HSE06 hybrid DFT run on Ta2Mn4GeSi [P4/mmm], on the lattice of V2Mn4GeSi finished: calculated band gap = 0.00 eV
SevenNet-l3i5 (machine-learned potential) run on rhombohedral ordered In0.5Ga0.5F3 [R-3, no. 148] finished: elastic constant C44 = 44.61 GPa, Poisson's ratio (Hill average) = 0.099, longitudinal speed of sound in a polycrystal = 3.934 km/s, transverse speed of sound in a polycrystal = 2.624 km/s, elastic Debye temperature = 353.0 K
MACE-MPA-0 (machine-learned potential) run on trigonal MnO2SSeSr2Zn [P3m1, no. 156] finished: volume = 21.0 Å³ per atom
r2SCAN meta-GGA run on tetragonal AlTa4W5 [P4/mmm, no. 123], (100) in-plane biaxial strain of +2.4%, no out-of-plane cell relaxation finished: calculated band gap = 0.00 eV
PET-MAD-S 1.6 (machine-learned potential) run on hexagonal InLaZn [P63mc, no. 186] finished: formation energy = -0.60 eV per atom
mTASK run on monoclinic C3CoNP2Sr3 [Pm, no. 6] finished: calculated band gap = 0.90 eV
PET-OMAD-S (machine-learned potential) run on rhombohedral In2N5Sc2Y [R3m, no. 160] finished: formation energy = -1.12 eV per atom
HSE06 hybrid DFT run on orthorhombic CaMgSTe [Amm2, no. 38], at the lattice parameters of MgCdSTe finished: calculated band gap = 1.96 eV
rev-vdW-DF2 run on monoclinic S2Se2VZr [C2/m, no. 12] finished: volume = 21.3 Å³ per atom
DFT (PBEsol) run on trigonal PbSSe2Zn2 [P3m1, no. 156] finished: calculated band gap = 0.00 eV
DFT (PBEsol) run on ZrTe3Se [Ama2] finished: formation energy = -0.64 eV per atom
CHGNet 0.3.0 (machine-learned potential) run on tetragonal In4LiY5 [P4/mmm, no. 123], at 3 GPa (remark: doubtful: it relaxed to a cell whose proportions differ from the given one's by over 8%) finished: volume = 25.1 Å³ per atom
r2SCAN meta-GGA run on monoclinic AsSbTe3 [P21/m, no. 11] finished: formation energy = -0.02 eV per atom
HSE06 hybrid DFT run on AlZrSc5Sn [Amm2], on the lattice of MgZrSc5Sn finished: density of states within about 0.2 eV of the Fermi level = 1.035 states/eV per atom
PET-OMAD-S (machine-learned potential) run on tetragonal AlH5Na2 [P4/mmm, no. 123] finished: formation energy = -0.15 eV per atom
PET-MAD-S 1.6 (machine-learned potential) run on rhombohedral Nb3Ru4Sn [R-3m, no. 166] finished: formation energy = -0.28 eV per atom